DFT results

Formula  Symmetry  Theory  Energy per atom referenced to the Ima2 structure [meV atom⁻¹]
rutile GeO2  P42/mnm, no. 136  SevenNet-l3i5 (machine-learned potential)  -10.25